Crystal; Space group; System; Method; Remark; Result
CoPt2Ni3Si6; P4mm; -1% uniaxial strain along [110]; DFT-r2SCAN; -; "reflectance (589 nm) 51.27 %; refractive index at 589 nm 3.453; Im(ñ) at 589 nm 2.918; refractive index at 193 nm 2.042; Im(ñ) at 193 nm 2.458"
AgCu4Sn; F-43m; -; SevenNet-l3i5 (machine-learned potential); without LO-TO splitting; maximum zone-center phonon frequency (no LO-TO splitting) 302 cm-1
Nb3Ru; Pm-3n; +1% uniaxial strain along [111]; DFT-HSE06; -; V/N 16.8 A^3/atom
TiSiC2; R3m; -; SevenNet-0 (machine-learned potential); -; lowest ω_opt(Γ) (< 0 if imaginary) 17.29 cm-1
LiZrIrSn; F-43m; -; DFT (LDA); -; lowest ω_opt(Γ) (< 0 if imaginary) 158.6 cm-1
Mg3Ga2P4; C2/c; at 6 GPa; PBE0; -; theoretical electronic band gap 1.90 eV
UHg2; P6/mmm; +2.4% biaxial strain in the (0001) plane; DFT-PBEsol; -; lowest ω_opt(Γ) (< 0 if imaginary) 49.27 cm-1
Hf2ZrNbS8; P3m1; +1.6% uniaxial strain along [1-100]; HSE06+D3(BJ); -; theoretical electronic band gap 0.00 eV
Ga2B2P3Sb; R3m; -; LAK; -; theoretical lowest direct bandgap 1.060 eV
CdHg3Te4; Pmn21; -0.75% biaxial strain in the (001) plane; DFT-r2SCAN; -; "longest Te bond length in the first coordination shell 2.846 Å; lattice strain perpendicular to the (001) planes 0.556 %"
HfZrS2Te2; -; 2D slab; DFT (LDA); -; vacuum work function 5.29 eV
C4H5I3O3; P-1; at 6 GPa; rVV10; -; me* 0.81 m_e
Ba4AsS3; Pm-3m; +1.2% biaxial strain in the (111) plane; DFT-PBEsol; -; V/N 33.0 A^3/atom
MnCo2Al2Ga2; P-4m2; -; DFT-PBEsol; -; "density ρ 6.730 g cm⁻³; ⟨dNN⟩ 2.425 Å"
Ta16AlGa; C2/m; -; OFR2; -; theoretical electronic band gap 0.00 eV
Cd4HgSTe4; R3m; -; DFT-PBEsol; -; lowest ω_opt(Γ) (< 0 if imaginary) 17.84 cm-1
BaSrSe2O8; P-3m1; on the lattice of BaSrS2O8; DFT-PBEsol; -; "C33 111.5 GPa; C44 26.25 GPa; ν (Hill average) 0.388; longitudinal acoustic velocity (polycrystalline average) 4.910 km/s; isotropic aggregate VS 2.103 km/s; Debye temperature ΘD from the average sound velocity 276.9 K"
Pd5InSb; P4/mmm; -; BEEF-vdW; -; V/N 18.2 A^3/atom
CrPd8; I4/mmm; spins alternating (110) planes; DFT-HSE06; -; magnetic moment 0.00 Bohr magnetons per atom
Zn2HgTe3; P1; -; DFT-r2SCAN; -; V/N 27.8 A^3/atom
BaPbIn4O8; Pm; -; SevenNet-l3i5 (machine-learned potential); -; lowest ω_opt(Γ) (< 0 if imaginary) 31.81 cm-1
HfSiO4; Cmmm; +2.4% biaxial strain in the (010) plane, other dimensions held; mBJ; -; me* 0.55 m_e
Ca2MgSi2S7; P-421m; -; DFT-r2SCAN; -; "density ρ 2.267 g cm⁻³; ⟨dNN⟩ 2.246 Å; unit-cell edge length a 9.601 Å; cell length c 6.119 Å; average distance from the S site to its first coordination shell 2.124 Å"
Mg6Rh2Pt; P-3m1; -2% biaxial strain in the (0001) plane; SCAN; -; density of states within about 0.2 eV of the Fermi energy 0.263 states/eV per atom